Simulation summary

- AgCuIn2S4 in I-4, No. 82: LDA average volume per atom 21.5 Å^3/atom
- Nb2PSbS2 in Cm, No. 8: GGA-PBE (remark: doubtful: the average over energy may be far from the value at the Fermi level itself, and can even change the other way) DOS within ~0.4 eV of EF 0.409 states/eV per atom